Calculated properties

With r2SCAN+rVV10, we obtain for ordered InSe0.5S0.5 (space group Cm) a theoretical bandgap energy of 1.48 eV.
With r2SCAN+rVV10, we obtain for RuCuAl2 (space group Cmmm) a theoretical bandgap energy of 0.00 eV.
With LDA (VWN), we obtain for PbAs2Te4 (space group R-3m) a theoretical bandgap energy of 0.34 eV.
With HSE, we obtain for ScCu4Ga (space group F-43m) a theoretical bandgap energy of 0.00 eV.
With HSE, we obtain for ordered Zn0.25Cd0.75Te (space group Amm2) a theoretical bandgap energy of 1.58 eV.
With HSE, we obtain for ZrNi2Ag3 (space group P6/mmm) a theoretical bandgap energy of 0.00 eV.
Calculations on alpha-boron (+0.75% uniaxial strain along [11-20]) with DFT-LDA yield a theoretical bandgap energy of 1.56 eV. As measured, unstrained B (phase not stated) has a band gap of 1.55 eV (298 K).
With BEEF-vdW, we obtain for Cu2ZnGeTe4 (space group I-4) (+1% biaxial strain in the (110) plane) a theoretical bandgap energy of 0.00 eV.
With GGA-PBEsol, we obtain for chalcopyrite ZnSnN2 (space group I-42d) (at 5 GPa) (remark: doubtful: the gap is so narrow that the bands may be crossed or inverted) a theoretical bandgap energy of 0.09 eV.
With r²SCAN, we obtain for Mg2Sr (space group Fd-3m) a theoretical bandgap energy of 0.00 eV.
Calculations on Mo2S2SeTe (space group Cm) (-1% biaxial strain in the (100) plane) with HSEsol yield a theoretical bandgap energy of 1.14 eV.
With r2SCAN+D3(BJ), we obtain for AuSbS2 (space group Cm) a theoretical bandgap energy of 0.00 eV.